{"compound": "half-Heusler TiFeSb", "system": "double counting: fixed, kelvin: 600", "method": "PBEsol+DMFT at 600 K with a fixed double counting", "magnetic ions' share of the states at the poorer edge of the gap by DMFT, taken as 0 if there is no gap or a wide band sets it [%]": 0.0}
{"compound": "chromium selenide bromide", "space_group": "P42/mmc, no. 131", "system": "double counting: following, kelvin: 600", "method": "PBEsol+DMFT at 600 K", "magnetic ions' share of the states at the poorer edge of the gap by DMFT, taken as 0 if there is no gap or a wide band sets it [%]": 51}
{"compound": "Li4FeSb2", "space_group": "P4122", "system": "double counting: following, kelvin: 600", "method": "PBEsol+DMFT at 600 K", "magnetic ions' share of the states at the poorer edge of the gap by DMFT, taken as 0 if there is no gap or a wide band sets it [%]": 44}